Simulation summary

tetragonal La2Ga2In2O (space group I4/mmm) | SevenNet-l3i5 (machine-learned potential) | Hill shear modulus: 18.21 GPa | E_VRH: 48.20 GPa | C11: 61.27 GPa | C12: 37.51 GPa | C13: 27.00 GPa | C33: 110.6 GPa
tetragonal V2Au3Zn (space group P4/mmm) | PBEsol | formation enthalpy: -0.05 eV atom⁻¹